DFT results

Within PET-MAD-S 1.6 (machine-learned potential), AgAlO8W2 (P2/c, monoclinic) is found to have a V/N of 11.5 Å³ per atom.
Al5As2PSb2 (R3m, rhombohedral) was studied in DFT (r2SCAN), where its V/N equals 24.9 Å³ per atom.
Within PBEsol+D3(BJ), Mg2SSe (R-3m, rhombohedral) (under biaxial strain of +2.4% in the (11-20) plane) is found to have a V/N of 19.1 Å³ per atom.
Within PET-OMAD-S+D3(BJ) (machine-learned potential), As2In5P2Sb (Imm2, orthorhombic) (under biaxial strain of -1.5% in the (001) plane) is found to have a V/N of 27.0 Å³ per atom.